{"formula": "trigonal Al3B2GaN6", "sg": "P31m", "xc": "GGA-PBEsol", "hole mass (harmonic mean over directions) [m_e]": 0.705}
{"formula": "orthorhombic Al2N4ScY", "sg": "Pmm2", "case": "-3% axial strain in the [100] direction", "xc": "GGA-PBEsol", "hole mass (harmonic mean over directions) [m_e]": 0.411, "energy relative to the unstrained cell [meV/atom]": 13.73, "uniaxial stress, positive in tension [GPa]": -13.87}
{"formula": "monoclinic Al3O8ScZn2", "sg": "Cm", "xc": "LDA", "remark": "doubtful", "hole mass (harmonic mean over directions) [m_e]": 1.527}
{"formula": "ScAl3N4", "sg": "Cm", "case": "+2% biaxial strain in the (100) plane, other dimensions held", "xc": "GGA-PBE", "hole mass (harmonic mean over directions) [m_e]": 2.853, "energy relative to the unstrained cell [meV/atom]": 11.59, "mean in-plane stress, positive in tension [GPa]": 7.888}
{"formula": "trigonal Be2Hg3S8Zn3", "sg": "P3m1", "xc": "GGA-PBE", "hole mass (harmonic mean over directions) [m_e]": 0.424}
{"formula": "monoclinic CdMnSSe", "sg": "Cm", "xc": "GGA-PBEsol", "hole mass (harmonic mean over directions) [m_e]": 1.122, "largest spin moment on one atom [μB]": 4.100}
{"formula": "monoclinic ordered Ge1.5Si1.5N4", "sg": "C2", "case": "+1% uniaxial deformation along [100], cell otherwise fixed", "xc": "PBEsol+D3(BJ)", "remark": "doubtful", "hole mass (harmonic mean over directions) [m_e]": 1.408}
{"formula": "trigonal CdMg2S4Zn", "sg": "P3m1", "xc": "PW91", "hole mass (harmonic mean over directions) [m_e]": 0.593}
{"formula": "tetragonal F4KTl", "sg": "I4/mcm", "xc": "GGA-PBE", "remark": "doubtful", "hole mass (harmonic mean over directions) [m_e]": 3.533}
{"formula": "BaSrZr2O6", "sg": "P4/mmm", "case": "-0.75% biaxial strain in the (001) plane", "xc": "GGA-PBE", "hole mass (harmonic mean over directions) [m_e]": 1.219}
{"formula": "H4SnN2F2", "sg": "C2/m", "case": "+1.5% shear strain between [001] and [010]", "xc": "r²SCAN+D3(BJ)", "remark": "doubtful", "hole mass (harmonic mean over directions) [m_e]": 0.981}
{"formula": "monoclinic ordered Si0.5Ge0.5", "sg": "P21/m", "case": "biaxial ε∥ = +2.4%, (001) plane", "xc": "r²SCAN", "hole mass (harmonic mean over directions) [m_e]": 0.144, "energy relative to the unstrained cell [meV/atom]": 14.93, "mean in-plane stress, positive in tension [GPa]": 4.430}
{"formula": "hexagonal AlGaIn2O6", "sg": "P-6m2", "case": "+1.6% axial strain in the [0001] direction", "xc": "GGA-PBE", "remark": "doubtful", "hole mass (harmonic mean over directions) [m_e]": 2.048}
{"formula": "GaAl2B2N5", "sg": "R3m", "xc": "revPBE", "hole mass (harmonic mean over directions) [m_e]": 0.692}
{"formula": "orthorhombic HfO6Pb2Ti", "sg": "Pmm2", "xc": "vdW-DF", "remark": "doubtful", "hole mass (harmonic mean over directions) [m_e]": 0.600}
{"formula": "rhombohedral Cl6Cs2LiLu", "sg": "R-3m", "case": "+1.2% axial strain in the [11-20] direction", "xc": "GGA-PBE", "hole mass (harmonic mean over directions) [m_e]": 1.605}
{"formula": "rhombohedral AlBiO6Sc2", "sg": "R3", "xc": "revPBE", "hole mass (harmonic mean over directions) [m_e]": 2.937}
{"formula": "monoclinic AlCu2InO4", "sg": "P2/m", "xc": "GGA-PBE", "remark": "doubtful", "hole mass (harmonic mean over directions) [m_e]": 1.213}
{"formula": "monoclinic Ba2F12GeSn", "sg": "C2/m", "xc": "BLYP", "hole mass (harmonic mean over directions) [m_e]": 3.617}
{"formula": "monoclinic PtS4Zr", "sg": "P2/m", "xc": "vdW-DF2", "hole mass (harmonic mean over directions) [m_e]": 0.638}
{"formula": "monoclinic CHfN8Si4", "sg": "Pm", "xc": "GGA-PBEsol", "hole mass (harmonic mean over directions) [m_e]": 1.192}
{"formula": "triclinic SSe5", "sg": "P1", "case": "+2% axial strain in the [001] direction", "xc": "rev-vdW-DF2", "hole mass (harmonic mean over directions) [m_e]": 0.326, "energy relative to the unstrained cell [meV/atom]": 1.189, "uniaxial stress, positive in tension [GPa]": 0.856}
{"formula": "cubic C7Ge", "sg": "P-43m", "xc": "LDA", "hole mass (harmonic mean over directions) [m_e]": 0.356}
{"formula": "orthorhombic ordered Sn0.5Si0.5O2", "sg": "Pmn21", "case": "biaxial ε∥ = -1%, (001) plane", "xc": "GGA-PBE", "hole mass (harmonic mean over directions) [m_e]": 1.569, "energy relative to the unstrained cell [meV/atom]": 2.400, "mean in-plane stress, positive in tension [GPa]": -3.570}